RPBE ΔSCF on r²SCAN+rVV10 geometries predicts that a surface Ru atom (bonded to O and 9 Ru, and to In of the adsorbate; 1.2 Å below the adsorbate-free surface's top heavy atom; one of 3 alike) beside intact adsorbed InMe3 on Ru(0001)-(2×2) with 0.25 ML of O in hcp sites (θ = 0.99 nm⁻²) (remark: its lab check passed, but had no case like this; at best metastable, as a reacted form is lower) has a Ru 3d5/2 binding energy (referenced to the Fermi level, calibrated to one measured line) of 280.05 eV and a Ru 3d5/2 CLS relative to the substrate component of 0.06 eV.